{"compound": "Co at the Σ11 (113)[11̄0] symmetric tilt grain boundary in fcc Rh", "system": "on Rh sites, solute coverage 8.35 atoms/nm²", "method": "DFT-PBEsol", "local magnetic moment on the Co solute [μ_B]": 1.73}
{"compound": "CsCl-type RuAl bicrystal with Co-for-Ru substitution at its Σ5 (310)[001] symmetric tilt boundary", "system": "segregant areal density 3.55 nm^-2", "method": "DFT-PBEsol", "local magnetic moment on the Co solute [μ_B]": 1.40}